crystal  system  method  remark  forward-barrier shift from zero-point motion with hydrogen [eV]  forward-barrier shift from zero-point motion with deuterium [eV]  zero-point shift of the backward barrier, protium [eV]  ZPVE correction to the reverse reaction barrier with D [eV]  zero-point vibrational energy (ZPVE) correction to the energy of reaction, with H [eV]  zero-point energy contribution to ΔE of reaction, with deuterium [eV]
unbroken Si-O bond near the Si₄O₅N₂-on-Si(001) interface  1.3 Å into the Si from interface 2, total charge 0, reaction: Si-O + H2 → Si-H + H-O  r2SCAN  one path at one site in one model; only H's modes are counted; not checked against measurements  -0.044  -0.031  -0.152  -0.107  0.108  0.077
an O vacancy near the interface of nitrided SiO2 on the polar faces of 4H-SiC  2.3 Å into the amorphous SiO2 from interface 1, the Si face, (0001), of 4H-SiC against nitrided SiO2, total charge +1, reaction: Si-H-Si → Si-Si + H on a nearby anion  r2SCAN  one path at one site in one model; a higher saddle may be missing; the products have a lower arrangement; only H's modes are counted; not checked against measurements  -0.066  -0.047  -0.131  -0.092  0.065  0.046
regular Hf-O bond in the near-interface region of HfSiO₄ on the (001) surface of Si  1.4 Å into the amorphous HfSiO4 from interface 1, the upper (001) face of Si against HfSiO4, total charge 0, reaction: Hf-O + H2O → Hf-OH + H-O  r2SCAN  one path at one site in one model; the bonds that change differ from those named; only H's modes are counted; not checked against measurements  -0.027  -0.019  -0.023  -0.016  -0.004  -0.003
Si dangling bond back-bonded to three O atoms near the SiO₂/Si(001) interface  3.1 Å into the amorphous SiO2 from interface 1, total charge 0, reaction: Si• + HCl → Si-Cl + H  r2SCAN  one path at one site in one model; only H's modes are counted, with one too many at the saddle; not checked against measurements  -0.101  -0.072  0.074  0.053  -0.176  -0.124
a Si dangling bond (backed by three Si) near the interface of HfO2 on Si(001)  0.7 Å into the Si from interface 2, the lower (001) face of Si against HfO2, total charge 0, reaction: Si-H → bare Si + H on a nearby anion  r2SCAN  one path at one site in one model; only H's modes are counted; the same calculation in HSE06 missed its lab check  -0.073  -0.051  -0.180  -0.128  0.108  0.076
a regular Si-Ge bond near the interface of SiO2 on Ge(001)  0.2 Å into the amorphous SiO2 from interface 2, total charge +1, reaction: Si-H-Ge → Si-Ge + H on a nearby anion  r2SCAN  one path at one site in one model; an end point may not be fully relaxed; more than one step, with one saddle converged; the path dips below its end; the products have a lower arrangement; only H's modes are counted; not checked against measurements  -0.067  -0.048  -0.124  -0.088  0.056  0.040
N vacancy near the interface of Si₃N₄ deposited on the polar faces of Al₀.₂₅Ga₀.₇₅N  1.8 Å into the amorphous Si3N4 from interface 2, the N face, (000-1), of Al0.25Ga0.75N against Si3N4, total charge +2, reaction: H in the N vacancy → the vacancy + H on a nearby anion  r2SCAN  one path at one site in one model; only H's modes are counted; not checked against measurements  -0.073  -0.052  -0.153  -0.108  0.080  0.056
an O vacancy near the interface of Al2O3 on 4H-SiC(0001)  0.8 Å into the amorphous Al2O3 from interface 1, the Si face, (0001), of 4H-SiC against Al2O3, total charge +2, reaction: H in the O vacancy + H on a nearby anion → the vacancy + H2  r2SCAN  one path at one site in one model; only H's modes are counted, with one too many at the saddle; not checked against measurements  -0.153  -0.108  -0.021  -0.015  -0.131  -0.093
V_O near the interface of amorphous HfO₂ deposited on monolayer WS₂  3.2 Å into the amorphous HfO2 from interface 1, total charge 0, reaction: among the atoms of the O vacancy + H2, a step that breaks Hf-H and forms Hf-H  r2SCAN+rVV10  one path at one site in one model; a more direct path may be much lower; the start was held apart, and is no minimum; a doubtful saddle; no saddle lies above both ends; only H's modes are counted; not checked against measurements  0.000  0.000  -0.063  -0.045  0.063  0.045